DFT results

Q: What does r²SCAN give for an O atom (bonded to 2 Ga and 1 Zn; 2.94 Å from the defect) at an O vacancy holding one H (charge +1; as H on metal; the missing O was bonded to 1 In and 3 Ga; nearest metals Ga at 2.0 Å, Ga at 2.3 Å, Ga at 2.4 Å, In at 2.5 Å and Ga at 3.7 Å) in amorphous InGaZnO4 (a-InGaZnO4) (remark: such values missed their lab check; a learned potential made the glass)?
A: The electric quadrupole coupling constant C_Q of the O-17 nucleus is 5.25 MHz and the electric field gradient asymmetry parameter is 0.66.